First-principles data

Crystal	Symmetry	System	Functional	Remark	Mean electron effective mass [m_e]
WMoS4	Pc, no. 7	free-standing 2D crystal, 2L	r2SCAN+D3(BJ)	-	0.40
CsNa2H2F	Immm	-	HISS+SOC	-	0.54
Na2Pb2S3	C2/m, no. 12	-	GAM	-	0.51
V2SeS3H2	Pm, no. 6	-	rev-vdW-DF2	doubtful	0.90
TlCdAsBr6	P312	-	r2SCAN+SOC	doubtful	0.98
ScSiSe3	R-3, no. 148	free-standing 2D crystal, 2L	HSE12	-	0.47
Cs5F4Cl	C2/m, no. 12	-	r2SCAN+SOC	-	0.43
Ca2Ag2Te2ICl	C2/m	-	rev-vdW-DF2	-	0.26
La2Bi2O4IBr3	I4mm	-	vdW-DF-C09	-	0.28
MgGaAlS3Se	P1, no. 1	-	WC	-	0.26
MgAl2Se4	R-3m	sheet, 1 layer	HLE17	-	0.22
Ca4GeS5	I4, no. 79	-	HLE16	doubtful	0.65
In3Bi2SbS6	Cm, no. 8	-	DFT (LDA)	doubtful	0.23
TaGaOCl4	C2, no. 5	-	rVV10	-	1.04
GaTaO4	Pbcn	-	DFT-PBEsol	-	0.77
Cs2CuAuI6	I4/mmm, no. 139	-	r2SCAN+D4	-	0.63
InAl5Se5S	Cm, no. 8	-	mBJ	doubtful	0.52
Mg2TaN3	C2/m, no. 12	-	hybrid DFT (HSE06)	-	0.39
SrCaSn	F-43m	-	WC	-	0.44
TaIrGe	F-43m	-	r2SCAN+D3(BJ)	-	0.28
Al3B5N5P3	Cm, no. 8	free-standing 2D crystal, 2L	HSEsol	-	0.60
CdI2-type silicon disulfide	-	free-standing 2D crystal, 3L	r2SCAN+D3(BJ)	-	0.27
Mg2Cd4TeSe5	P1	-	DFT (r2SCAN)	-	0.15
Ga2TeS	C2/m, no. 12	free-standing 2D crystal, 2L	DFT (LDA)	doubtful: the result may have an error that comes from the set-up or the analysis	0.20